Calculated properties

## amorphous InGaZnO4 (cooled at 270 K/ps), O atom (bonded to 2 Ga and 1 Zn; 3.57 Å from the defect) at an O vacancy (charge 0; the missing O was bonded to 1 Ga and 2 Zn; nearest metals Ga at 1.5 Å, Zn at 1.7 Å, Zn at 1.9 Å, Ga at 2.7 Å and Ga at 2.7 Å)
r²SCAN results
remark: such values missed their lab check; a learned potential made the glass; includes a lasting rearrangement of the glass
quadrupole coupling C_Q of ¹⁷O: 5.76 MHz
field-gradient asymmetry η: 0.19

## bare CoSi2(111), ending in a Si-Co-Si trilayer, intact adsorbed CH2, coverage 0.91 per nm²
r2SCAN on r2SCAN+rVV10 geometries results
work function with the adsorbate: 5.10 eV

## bare Cu(111), (cyclopentadienyl)tris(dimethylamido)hafnium adsorbed on a full inhibitor layer of pivalic acid (bound by tBuCOOH → C5H9O2* + ½ H2; 3.4 per nm²), 1.48 nm² cell
transition-state theory on optB88-vdW//r2SCAN+rVV10 results
remark: not checked against measurements; with estimated vibrations
log10 of the rate constant of molecular desorption in s⁻¹ (150 °C): 10.4
log10 of the rate constant of molecular desorption in s⁻¹ (250 °C): 12.1

## Ni(PF3)2 adsorbed on Al/Ni-terminated NiAl(110)
rev-vdW-DF2 results
remark: this method missed its lab check
formation energy (against Ni(s), HF(g), PH3(g) and H2(g)): -4.62 eV

## amorphous SiO$_2$ surface with an OH density of 4.1 nm⁻², reaction C6H15OSi* + H* → C6H16OSi at a full inhibitor layer of butyl(dimethylamino)dimethylsilane (bound by SiMe2(nBu)(NMe2) + H* → SiC6H15* + C2H7N; 2.1 per nm²), supercell area of 1.45 nm²
transition-state theory on HSE06-D3(BJ)//r2SCAN+rVV10 results
remark: r2SCAN+rVV10 missed its lab check on layers' densities and losses; one patch of a glass that a learned potential made; the slab has a lower form; with estimated vibrations
Arrhenius activation energy of desorption of the gaseous product (250 °C): 0.94 eV
log10 of the rate constant of desorption of the gaseous product in s⁻¹ (250 °C): 8.9

## amorphous In-Ga-Zn-O (In:Ga:Zn = 2:2:1), In atom (bonded to 6 O; 2.67 Å from the defect) at interstitial H (charge -1; as a hydroxyl; nearest metals In at 2.5 Å, In at 2.7 Å, Ga at 2.8 Å, In at 2.8 Å and In at 2.9 Å)
LAK on r2SCAN geometries results
remark: such values missed their lab check, which had only other elements; a learned potential made the glass; metals trap two of the electrons, and in HSE06 such forms are almost never as stable as charge +1
quadrupole coupling C_Q of ¹¹⁵In: 94 MHz

## 2H-molybdenum ditelluride, P atom occupying a Te lattice site (P$_{Te}$), chemical potentials referenced to the elemental phases
rev-vdW-DF2 with HSE06 band edges results
remark: not checked against measurements
formation energy with Fermi level in mid gap: 0.41 eV
most stable charge with Fermi level in mid gap: -1 e

## gas-phase ion-pair formation e⁻ + BHMe → BMe⁺ + H⁻ + e⁻
PBE0-D3(BJ)//ωB97X-D3(BJ) results
remark: not checked against measurements
thermochemical threshold energy at 0 K: 11.26 eV

## amorphous Ga-Zn oxide (Ga:Zn = 1:5), O atom (bonded to 1 Ga and 2 Zn; 3.64 Å from the defect) at an O vacancy holding one H (charge -1; as H on metal; the missing O was bonded to 2 Ga and 1 Zn; nearest metals Ga at 1.7 Å, Zn at 1.8 Å, Ga at 2.5 Å, Zn at 3.1 Å and Zn at 3.3 Å)
r²SCAN results
remark: such values missed their lab check; a learned potential made the glass; metals trap two of the electrons, and in HSE06 such forms are almost never as stable as charge +1
quadrupole coupling C_Q of ¹⁷O: 4.58 MHz
field-gradient asymmetry η: 0.89

## amorphous Si3N4 with 4.3 NH2 and 4.3 NH per nm², carrying the product of Ru(tmm)(CO)3 → Ru(tmm)(CO)2* + CO, reaction Ru(tmm)(CO)2* + H2 → RuH(CO)2(tmm·H)* (and then RuC6H8O2 leaves to the gas), supercell area of 1.16 nm²
r2SCAN+rVV10 results
remark: not checked against measurements; its edge-sharing tetrahedra may be unusually reactive; one patch of a glass that a learned potential made; the slab has a lower form
activation barrier (from the adsorbed state): 1.00 eV
transition-state energy (relative to the separated reactants): 0.90 eV
reaction energy (from the separated reactants to the adsorbed products, with the surface annealed): -0.22 eV
reaction energy (from the separated reactants to the separated products, with the surface annealed): 0.38 eV
desorption energy of the gaseous product: 0.61 eV

## bare W(110), reaction Hf(NEtMe)4 → C12H31HfN4* + H* (by C-H scission; Hf(NEtMe)4 = tetrakis(ethylmethylamido)hafnium) at a full inhibitor layer of bis(dimethylamino)dimethylsilane (bound by SiMe2(NMe2)2 → SiC4H12N* + C2H6N*; 1.3 per nm²), 1.48 nm² cell, gas at 10 Pa
transition-state theory on r2SCAN+rVV10 results
remark: not checked against measurements; an unconfirmed saddle; with estimated vibrations
Arrhenius activation energy of the reaction from the adsorbed state (250 °C): 1.46 eV
log10 of the prefactor of the reaction from the adsorbed state in s⁻¹ (250 °C): 9.4
log10 of the rate constant of the reaction from the adsorbed state in s⁻¹ (250 °C): -4.7
log10 of the reaction probability per collision (250 °C): -18.0

## gas-phase dissociation In(O)Me⁻ → InO⁻ + CH3
ωB97M-V//ωB97X-D3(BJ) results
remark: not checked against measurements
dissociation energy at 0 K: 0.85 eV

## Al(CH$_2$CHCH$_2$)(ads) → Al(ads) + CH$_2$CHCH$_2$(ads) on IrAl(110) with mixed Al/Ir termination
r2SCAN+rVV10//rev-vdW-DF2 results
remark: this method puts whole depositions too far uphill
reaction energy (each species adsorbed separately): -0.14 eV

## gas-phase dissociation Zn(NHtBu)2⁺ → Zn(NHtBu)⁺ + NHtBu
ωB97M-V//ωB97X-D3(BJ) results
remark: not checked against measurements
dissociation energy at 0 K: 3.21 eV

## bare monoclinic HfO2(-111), surface Hf atom (bonded to 6 O, and to Br of the adsorbate; 1.3 Å below the adsorbate-free surface's top heavy atom) beside reacted HBr (split into Br (on Hf) and H (on O)), coverage 0.76 per nm²
PBEsol ΔSCF on r2SCAN+rVV10 geometries results
remark: its lab check passed, but had no case like this; its calibration, in a metal, may not carry over; other products may be lower; less sure for a transition metal in a compound
core-level Hf 4f7/2 binding energy (from the vacuum level of the adsorbate-free surface, calibrated to one measured line): 21.31 eV

## an isolated pair of neutral C and P atoms, lowest electronic state found, relative to the separate atoms
scalar-relativistic r2SCAN results
remark: not checked against measurements
interaction energy (1.3 Å apart): -2.705 eV
interaction energy (1.4 Å apart): -4.622 eV

## polar orthorhombic (Pca21) Hf0.5Zr0.5O2 with Y on 12.5% of the cation sites and compensating vacancies on 3.12% of the O sites, stress-free, one quasi-random Hf14Zr14Y4O62 cell
r2SCAN+rVV10 results
mean Born effective charge of Y: 3.95 e
mean Born effective charge of Hf: 5.16 e
mean Born effective charge of Zr: 5.27 e
mean Born effective charge of O: -2.61 e

## bare, unpassivated (100) TiN, C atom (in C8H10O2Ru; bonded to 3 H and C; 5.6 Å above the adsorbate-free surface's top heavy atom) of the adsorbed product of the step Ru(dmbd)(CO)3 → Ru(dmbd)(CO)2* + CO* (dmbd = 2,3-dimethylbutadiene), coverage 0.86 × 10¹⁴ cm⁻²
PBEsol ΔSCF on r2SCAN+rVV10 geometries results
remark: its lab check passed, but had no case like this; the product may have lower forms; the hole is probably overscreened in this small cell; a charge-transfer final state, so the main line may lie higher
core-level C 1s binding energy (from the Fermi level, calibrated to one measured line): 285.51 eV

## reaction cyclo[C(CH2CH3)(SiCl)CHCHCHCH]* → cyclo[C(CH2CH3)(Si)CHCHCHCH]* + Cl* on Ni/Si-terminated NiSi(010) (axes b < a < c)
RPBE//rev-vdW-DF2 results
remark: not checked against measurements
reaction energy (each species adsorbed separately): 0.03 eV

## decomposition of adsorbed SiHN(C(CH$_3$)(NCH(CH$_3$)$_2$))(CH(CH$_3$)$_2$) to adsorbed SiN(C(CH$_3$)(NCH(CH$_3$)$_2$))(CH(CH$_3$)$_2$) and adsorbed H on Co(0001)
rev-vdW-DF2 results
remark: not checked against measurements
reaction energy (each species adsorbed separately): -0.36 eV

## a-ZrO$_2$ between two TiN(001) contacts, Ti atom (bonded to 5 N at 2.08 to 2.13 Å and 1 O at 2.13 Å; in the electrode's outer plane) in a stack
r2SCAN ΔSCF results
remark: atoms' shifts narrowly missed their lab check; one small model of the interface; the stack has a lower, rebuilt form
core-level Ti 2p3/2 binding energy (from the Fermi level, calibrated to one measured line): 455.39 eV
core-level Ti 2p binding-energy shift (relative to the mean line inside the electrode): 0.26 eV

## the gas-phase dissociative ionization e⁻ + SiHFClBr → SiFClBr⁺ + H + 2 e⁻
PBE0-D3(BJ)//ωB97X-D3(BJ) results
remark: not checked against measurements
thermochemical threshold energy at 0 K: 11.86 eV

## amorphous Al$_2$O$_3$ surface with an OH density of 7.2 nm⁻², reaction O-H* + Mo(NMe2)4 → O-Mo(NMe2)3* + HNMe2 (Mo(NMe2)4 = tetrakis(dimethylamido)molybdenum) at a full inhibitor layer of bis(dimethylamino)dimethylsilane (bound by SiMe2(NMe2)2 + H* → SiC4H12N* + C2H7N; 1.8 per nm²), less one molecule per cell,, 1.11 nm² supercell, gas pressure 10 Pa
transition-state theory on optB88-vdW//r2SCAN+rVV10 results
remark: not checked against measurements; an unconfirmed saddle; its electronic state is in doubt; one patch of a glass that a learned potential made; the slab has a lower form; with estimated vibrations
Arrhenius activation energy of the reaction from the adsorbed state (250 °C): 0.58 eV
log10 of the rate constant of the reaction from the adsorbed state in s⁻¹ (250 °C): 7.5

## amorphous In-Ga-Zn oxide (In:Ga:Zn = 10:1:1), H atom (neighbours Zn at 1.82 Å (which has 5 O), In at 1.97 Å (5 O), In at 2.11 Å (6 O); nearest O at 2.44 and 2.49 Å) at interstitial H (charge -1; as H on metal; nearest metals Zn at 1.8 Å, In at 2.0 Å, In at 2.1 Å, Zn at 3.2 Å and In at 3.3 Å)
LAK on r2SCAN geometries results
remark: such values missed their lab check, which had only other elements; a learned potential made the glass; usually not the lowest form at this charge
quadrupole coupling C_Q of ²H: 0.042 MHz
field-gradient asymmetry η: 0.74